DFT results

Formula & System & Functional & Remark & Result \\
\hline
near-interface O vacancy in SiO$_2$/Si(110) & site in the amorphous SiO$_2$ film, 4.3 Å off interface 1, CN = 2 (Si) & HSE06 & one site in one model; this method missed its lab check & isotropic part of the 29Si hyperfine tensor at the atom with the largest spin, charge state +1 -1203.6 MHz \\
an O vacancy with added Cl near the interface of nitrided SiO2 on the polar faces of 4H-SiC & 0.9 Å into the amorphous SiO2 from interface 1, the Si face, (0001), of 4H-SiC against nitrided SiO2 & HSE06 & one site in one model; this method missed its lab check & isotropic part of the 29Si hyperfine tensor at the atom with the largest spin, charge state 0 -1079.9 MHz \\